According to HISS, a non-defective Si–O linkage near the a-SiO$_{2}$/a-InGaZnO$_{4}$ heterointerface (model 2) (2.1 Å into the amorphous SiO2 from interface 1, total charge 0, reaction: Si-O + HCl → Si-Cl + H-O) (remark: one path at one site in one model; may include a change elsewhere in the stack; not checked against measurements) has a relative energy of the initial state (zero: separated neutral site and HCl gas molecule) of 1.02 eV, a TS energy referenced to the separated reactants, neutral site and gas-phase HCl of 2.70 eV and an E$_{FS}$ − E(site⁰) − E(HCl, gas) of 2.34 eV.